Simulation summary

| compound | space group | case | theory | result |
|---|---|---|---|---|
| Ga3N2P | C2 | - | r2SCAN | volume 14 Å³ per atom |
| In₂Se₅ | #87 | neutral vacancy on the In sublattice, 28-atom cell | r2SCAN | total magnetization of the cell 3.002 μB; maximum local spin moment 0.197 μB |